First-principles data

## tetragonal SnIn2ZnP4(102) surface (I-42m, no. 121)
r²SCAN+rVV10 results
ionization potential (IP): 5.37 eV

## orthorhombic AlCoF5(110) surface (Immm, no. 71)
r2SCAN results
ionization potential (IP): 6.30 eV

## monoclinic Bi2LaO4Cl(100) surface (P21/c, no. 14)
r2SCAN results
ionization potential (IP): 6.64 eV

## monoclinic SnAsSe(100) surface (C2/m, no. 12)
r²SCAN+rVV10 results
ionization potential (IP): 5.14 eV

## orthorhombic MgSe2O5 (magnesium diselenite) (Pbcn, no. 60), (001) surface plane
r2SCAN results
ionization potential (IP): 6.25 eV

## orthorhombic VNbO5(100) surface (Pnma, no. 62)
r2SCAN results
ionization potential (IP): 8.55 eV

## tetragonal SnBeAg2Se4(001) surface (I-42m, no. 121)
r²SCAN+rVV10 results
ionization potential (IP): 4.87 eV

## Ba2MgMoO6 (Fm-3m), (110) surface
r2SCAN results
ionization potential (IP): 5.61 eV

## rhombohedral TlBiSe2 (thallium bismuth selenide) (R-3m, no. 166), (0001) surface plane
r²SCAN+rVV10 results
ionization potential (IP): 4.32 eV

## tetragonal Zn2CdMgTe4(102) surface (I-42m, no. 121)
r2SCAN results
ionization potential (IP): 5.62 eV

## rucklidgeite (Bi2PbTe4) (R-3m, no. 166), (0001) surface plane
r²SCAN+rVV10 results
ionization potential (IP): 5.66 eV

## spinel Sc2ZnO4(100) surface
r2SCAN results
ionization potential (IP): 5.73 eV

## tetragonal Nb2CuLaO7(100) surface (P4/mmm, no. 123)
r2SCAN results
ionization potential (IP): 4.73 eV

## Ag2CdSiS4 (Pc), (010) surface
r²SCAN+rVV10 results
ionization potential (IP): 5.95 eV

## monoclinic LiBH3(110) surface (C2/m, no. 12)
r2SCAN results
ionization potential (IP): 6.02 eV

## CdGeO3 ilmenite (R-3), (0001) surface
r2SCAN results
ionization potential (IP): 5.81 eV

## orthorhombic AlCa3Sb3(100) surface (Pnma, no. 62)
r2SCAN results
ionization potential (IP): 3.67 eV

## cubic BeHg3Te4(100) surface (P-43m, no. 215)
r²SCAN+rVV10 results
ionization potential (IP): 5.23 eV

## tetragonal MnCu2I4(101) surface (I-42m, no. 121)
r2SCAN results
ionization potential (IP): 5.54 eV

## AlAsSe3 (Cmc21), (010) surface
r²SCAN+rVV10 results
ionization potential (IP): 5.49 eV

## monoclinic Mg3TeSe2(010) surface (Cc, no. 9)
r²SCAN+rVV10 results
ionization potential (IP): 6.35 eV

## rhombohedral SnS2 (tin disulfide) (R-3m, no. 166), (0001) surface plane
r²SCAN+rVV10 results
ionization potential (IP): 7.08 eV
lab value: SnS2 (P-3m1): ionisation energy 6.54 eV

## Mg3MoN4 (Pmn21), (010) surface
r2SCAN results
ionization potential (IP): 4.78 eV

## tetragonal Na3PS4 (P-421c), (101) surface
r²SCAN+rVV10 results
ionization potential (IP): 4.48 eV